First-principles data

formula  theory  shortest interatomic distance to S at the equilibrium adsorption site (lowest in energy) [angstrom]  height h at the preferred adsorption site, above the top atom of the clean surface [angstrom]  Bader charge at the lowest-energy site [e]  magnitude of the Hirshfeld atomic spin population N↑ − N↓ of the adatom at the minimum-energy site [μ_B]
lone F adatom on an octahedrally coordinated (1T) SnS2 monolayer  r²SCAN+rVV10  1.75  1.34  -0.57  0.18